{"compound": "Ag3IrO5V", "space_group": "P1, triclinic", "method": "PBE+U", "magnetic moment per atom [μB per atom]": 0.01}